Computed values

CH3N(CH2)CH3 adsorbed on Al-terminated Ni2Al3(10-11) | rev-vdW-DF2 | shortest bond from adsorbate C to surface Al 2.06 Å | shortest bond from adsorbate N to surface Al 2.12 Å | longest C-N bond length within the adsorbate 1.52 Å
Al(CH3CH(CH2)CH3)3 adsorbed on Al-terminated RuAl(100) precovered with 6.2 CO per nm², 1.61 nm² cell | rev-vdW-DF2 (remark: the layer rearranges into a higher form than its reference, and a lower one may exist; an adsorbed state may be short-lived) | shortest bond from adsorbate C to surface Al 2.45 Å | shortest bond from adsorbate H to surface Al 2.00 Å | longest Al-C bond length within the adsorbate 2.09 Å | longest C-C bond length within the adsorbate 1.54 Å
cyclo[C(CHCH2)CCHCHCH] adsorbed on Al-terminated NiAl(100) | rev-vdW-DF2 | shortest bond from adsorbate C to surface Al 2.02 Å | longest C-C bond length within the adsorbate 1.55 Å